DFT results

Calculations on InSbS3 (Cmc2_1) (uniaxial strain ∥ [010]: -1.2%) with rVV10 yield a volume of 24.5 A^3/atom.
With r²SCAN-L, we obtain for GaBAsSb (Cc) a volume of 20.3 A^3/atom.
Calculations on BaCa2Sb2 (P-3m1) with PBEsol yield a volume of 37.6 A^3/atom.
Calculations on K2AgSbO4 (I-4) (+2% isotropic strain within the (001) plane) with r²SCAN+SOC yield a volume of 18.5 A^3/atom.
Calculations on Hg4S3Te (R3m) with vdW-DF2 yield a volume of 32.4 A^3/atom.
Calculations on CdI3 (C2) with LDA (remark: doubtful: it relaxed to a cell whose proportions differ from the given one's by over 8%) yield a volume of 38.8 A^3/atom.
With PBEsol, we obtain for BaMgBiH (P4/nmm) a volume of 25.3 A^3/atom.
Calculations on Hf2TiSe6 (R-3) (-3% isotropic strain within the (0001) plane) with rVV10 yield a volume of 23.7 A^3/atom.